Calculated properties

Task: estimate the r2SCAN + spin-orbit coupling result for electron carriers in cubic Cd<sub>7</sub>HgTe<sub>8</sub> (F-43m) (remark: The undoped crystal's own electrons and holes change the coefficient by 10 μV/K or more up to 10¹⁸ per cm³ at 900 K, and the second set's often at heavier doping and lower temperature too. Those values hang on the gap, and on giving electrons and holes the same relaxation time. r2SCAN usually makes a gap too narrow. HSE06 gives these bands a gap of 1.00 eV).
Answer: S (900 K, doping 1e+18 cm⁻³) -302 uV/K and S (900 K, doping 1e+19 cm⁻³) -152 uV/K

Q: What does r2SCAN+U give for trigonal V<sub>2</sub>Sc<sub>4</sub>O<sub>9</sub> (P-3c1)?
A: The d<sub>NN</sub>(V–O) is 2.00 Å and the d<sub>NN</sub>(Sc–O) is 2.05 Å.

Task: estimate the r2SCAN+U and HSE06 result for Gd5Mo2O12 (P1).
Answer: high-frequency dielectric constant ε<sub>∞</sub> 4.60, lattice contribution to the static dielectric constant 12.1, n 2.14, double refraction 0.320, normal-incidence reflectivity from ε<sub>∞</sub> 0.133 and α<sub>el</sub> 34.1 Å³ per formula unit

Q: What does r2SCAN+U give for NaCrF4 (P21/c) (at 300 K)?
A: The κ<sub>L</sub> is 2.1 W m⁻¹ K⁻¹, the lattice contribution to thermal conductivity in the isotopically pure limit is 2.1 W m⁻¹ K⁻¹, the κ<sub>lat</sub> (grain size 100 nm) is 1.9 W m⁻¹ K⁻¹, the lattice thermal diffusivity (D<sub>lat</sub>) is 0.75 mm²/s, the C<sub>V</sub> per unit volume is 2.76 MJ/(m³ K) and the heat-capacity-weighted phonon–phonon linewidth in per cent of frequency is 4.2.

Task: estimate the r2SCAN result for orthorhombic Fe<sub>2</sub>RbS<sub>3</sub> (Cmcm) (T/K = 600).
Answer: v<sub>median</sub> of heat carriers along the axis of smallest κ 1.1 km/s and median lifetime of heat-carrying phonons along the direction of lowest thermal conductivity 4.6 ps

Task: estimate the r2SCAN + spin-orbit coupling result for electron carriers in orthorhombic Sc<sub>2</sub>SrS<sub>4</sub> (Pnma).
Answer: S (600 K, doping 1e+18 cm⁻³) -553 uV/K, S (600 K, doping 1e+19 cm⁻³) -356 uV/K, S (600 K, doping 1e+20 cm⁻³) -172 uV/K and S (600 K, doping 1e+21 cm⁻³) -67 uV/K

Task: estimate the r2SCAN result for rhombohedral Pd<sub>2</sub>RbO<sub>3</sub> (R-3m) (remark: without LO-TO splitting).
Answer: highest Γ-point phonon frequency 549 1/cm

Q: What does r2SCAN give for orthorhombic TaAlMg<sub>2</sub>N<sub>4</sub> (Pmn2<sub>1</sub>)?
A: The high-frequency dielectric constant ε<sub>∞</sub> is 4.75, the lattice contribution to the static dielectric constant is 4.38, the n is 2.18, the double refraction is 0.135, the normal-incidence reflectivity from ε<sub>∞</sub> is 0.138 and the α<sub>el</sub> is 13.1 Å³ per formula unit.